Formula & Symmetry & Theory & Result \\
\hline
hexagonal hafnium diboride & - & PBEsol & electronic density of states near the Fermi level (within about 0.4 eV) 0.097 states/eV per atom; Drude ħω_p (rms average over x, y and z) 4.732 eV; intraband plasma energy for polarisation parallel to the basal plane 4.813 eV; c-axis unscreened plasma energy 4.566 eV; orientationally averaged ρλ figure of merit 21.63 10⁻¹⁶ Ω m²; ρ_0λ within the basal plane 20.91 10⁻¹⁶ Ω m² \\
tetragonal Sn₂AuBaGe & I4mm, #107 & vdW-DF3-opt2 & electronic density of states near the Fermi level (within about 0.4 eV) 0.310 states/eV per atom; formation energy referenced to the I4mm phases of BaAuSn₃ and BaAuGe₃ 6.900 meV/atom \\
monoclinic AuAg₂Pd₃O₆ & P2/m, #10 & TM & electronic density of states near the Fermi level (within about 0.4 eV) 0.346 states/eV per atom; formation energy referenced to the Pmmm phases of PdAgO₂ and PdAuO₂ -20.91 meV/atom \\
orthorhombic Zn₆Pd₃ZrHf₂ & Imm2, #44 & HSE06 & electronic density of states near the Fermi level (within about 0.4 eV) 0.345 states/eV per atom \\